Simulation summary

Within PW6B95-D3(BJ)//ωB97X-D3(BJ), the reactant complex of the gas-phase ligand exchange Pt(MeCp)(CH3)3 + Al(CH3)2Cl → Pt(MeCp)(CH3)2Cl + Al(CH3)3 (S = 0) (remark: not checked against measurements) is found to have an enthalpy at 298 K relative to the separated reactants of -33.6 kJ/mol. Within r²SCAN-D4//ωB97X-D3(BJ), the reactant complex of the gas-phase reaction Al(CH3)3 + cyclo[OSiH2OSiH2OSiH2OSiH2] → Al(OSiH2OSiH2OSiH2OSiH2CH3)(CH3)2 (singlet; second reactant: a molecular model of a siloxane ring of four Si; surface modeled: silica) (remark: not checked against measurements) is found to have an enthalpy at 298 K relative to the separated reactants of -56.2 kJ/mol. the product complex of the gas-phase reaction WCl5 + Si(OCH3)(OSiH3)3 → W(OSi(OSiH3)3)Cl4 + CH3Cl (doublet; second reactant: a molecular model of a methoxy group; surface modeled: silica) was studied in ωB97M-V//ωB97X-D3(BJ) (remark: not checked against measurements; strong spin-orbit coupling is left out), where its enthalpy at 298 K relative to the separated reactants equals -114.4 kJ/mol. Within ωB97M-V//ωB97X-D3(BJ), the TiI₄···H₂O₂ precursor complex on the gas-phase protolysis pathway to Ti(OOH)I₃ + HI (S = 0) (remark: not checked against measurements) is found to have an enthalpy at 298 K relative to the separated reactants of -31.9 kJ/mol. the product complex of the gas-phase protolysis Ir(Me-amd)(CO)2 + N2H4 → Ir(NH2NH)(CO)2 + HMe-amd (singlet; HMe-amd: N,N'-dimethylacetamidine, Me-amd: N,N'-dimethylacetamidinate) was studied in ωB97M-V//ωB97X-D3(BJ) (remark: not checked against measurements), where its enthalpy at 298 K relative to the separated reactants equals -26.0 kJ/mol. an intermediate of the gas-phase ligand exchange Ru(Me-amd)2(CO)2 + BH3 → RuH(Me-amd)(CO)2 + BH2N(C(CH3)(NCH3))(CH3) (singlet, with both the old and the new bonds; Me-amd: N,N'-dimethylacetamidinate) was studied in PW6B95-D3(BJ)//ωB97X-D3(BJ) (remark: not checked against measurements), where its enthalpy at 298 K relative to the separated reactants equals -196.4 kJ/mol. an intermediate in the gas-phase formation of MoO₂ClI and AlCl₂I from MoO₂I₂ and AlCl₃ via ligand exchange (total spin 0, having both the existing and the new bonds) was studied in PBE0-D3(BJ)//ωB97X-D3(BJ) (remark: not checked against measurements), where its enthalpy at 298 K relative to the separated reactants equals -45.2 kJ/mol. the product-side complex on the gas-phase ligand-exchange pathway from SiH₂I₂ + Al(C₂H₅)₃ to SiHI₂CH₂CH₃ + AlH(C₂H₅)₂ (S = 0) was studied in r²SCAN-D4//ωB97X-D3(BJ) (remark: not checked against measurements), where its enthalpy at 298 K relative to the separated reactants equals -59.1 kJ/mol.